formula & space group & method & calculated VBM–CBM gap [eV] \\
\hline
ordered In$_{0.25}$Al$_{0.75}$P$_{0.5}$Sb$_{0.5}$ & #5 & HSE06 hybrid DFT & 1.8 \\